First-principles data

self-consistent phonons (a learned potential corrected by r2SCAN+U, on DFT's structure as the potential relaxed it when warm) gives ordered W0.5Mo0.5O3 (space group Fm-3m, no. 225) (temperature: 600) a static frequency of the softest supercell mode at 600 K from SCPH with a machine-learned potential corrected to r2SCAN+U of -39 cm^-1, a lowest static phonon frequency among cell-doubling modes, from SCPH at 600 K using an r2SCAN+U-corrected interatomic potential of -39 cm^-1, a lowest zone-center optical mode's static frequency at 600 K from SCPH with an MLIP corrected to r2SCAN+U of 22 cm^-1, an anharmonicity measure σ at 600 K from SCPH with an r2SCAN+U-corrected potential of 0.91 and an anharmonicity metric σ calculated by SCPH at 600 K with a potential corrected against r2SCAN+U (zero-point motion omitted) of 0.95.